Simulation summary

Crystal; Functional; Remark; Result
cubic strontium sulfide (100) grown on rhombohedral RbLaSe₂(101̄1); r²SCAN+rVV10; -; "ideal work of separation 0.36 J/m²; minimum atom–atom distance between film and substrate 3.03 Å; interfacial dipole energy 0.18 eV"
junction between aluminum nitride and In₀.₀₆₂₅Al₀.₂₅Ga₀.₆₈₇₅N, strained to AlN (0001); HSE06+SOC; -; "conduction band step from AlN to In₀.₀₆₂₅Al₀.₂₅Ga₀.₆₈₇₅N -1.333 eV; computed band gap of AlN 5.636 eV; computed band gap of In₀.₀₆₂₅Al₀.₂₅Ga₀.₆₈₇₅N 3.553 eV"
tetragonal zirconia(001) grown on fcc copper(100); r²SCAN+rVV10; this method missed its lab check; total (electronic + ionic) out-of-plane dielectric constant of the film 17.4
HfCo/silicon(111); r²SCAN with HSE06 band edges; this method failed its lab check; "n-type Schottky barrier height 0.37 eV; p-type Schottky barrier height 0.75 eV"